With HSE06 on r2SCAN geometries, we obtain for an O atom (bonded to 2 In and 2 Ga; 2.95 Å from the defect) at an O vacancy holding one H (charge +1; as H on metal; the missing O was bonded to 3 In; nearest metals In at 1.9 Å, In at 2.1 Å, In at 2.1 Å, Zn at 3.2 Å and Zn at 3.4 Å) in low-density amorphous InGaZnO₄ (4.75 g/cm³) (remark: such values missed their lab check; a learned potential made the glass) a C_Q(¹⁷O) of 1.97 MHz. With HSE06 on r2SCAN+rVV10 geometries, we obtain for 2H-MoSe₂ (P63/mmc) doped on the Mo site to Nb/(Nb + Mo) = 12.5% (2.0×10²¹ cm⁻³) (layered bulk crystal, periodic neutral dopants, pristine r2SCAN+rVV10 cell, no SOC) (remark: not checked against measurements) an E_F depth below E_V (undoped host in the RBA, same hole density p) of 0.461 eV and a DOS(E_F) of the pristine host under equivalent rigid-band hole doping of 1.3e+22 per eV per cm³.